Within rev-vdW-DF2, splitting of CHCCHCH(C)O* into co-products CHCCH* and CCHO* on the (111) face of molybdenum (remark: this method missed its lab check) is found to have a forward activation barrier from the adsorbed reactant of 0.57 eV.
Within optB88-vdW//rev-vdW-DF2, the reaction hfac* → CHC(CF3)O* + CF3CO* on Rh(211) (hfac: hexafluoroacetylacetonate) (remark: the same calculation in rev-vdW-DF2 missed its lab check) is found to have a forward activation barrier from the adsorbed reactant of 0.82 eV.
Within rev-vdW-DF2, the reaction H2* → 2 H* on Ru(0001) precovered with 1.3 dmbd per nm² (1.59 nm² cell, dmbd: 2,3-dimethylbutadiene) (remark: this method missed its lab check on clean surfaces' barriers) is found to have a forward activation barrier from the adsorbed reactant of 0.02 eV, a reverse E_a relative to isolated adsorbed products of 0.75 eV and a saddle-point energy with respect to the gaseous reactant of -0.46 eV.
Within r2SCAN+rVV10//rev-vdW-DF2, the reaction MoO* → Mo* + O* on Mo/Si-terminated tetragonal MoSi2(110) (remark: the same calculation in rev-vdW-DF2 missed its lab check; only an estimate, as no saddle converged) is found to have a forward activation barrier from the adsorbed reactant of 0.82 eV.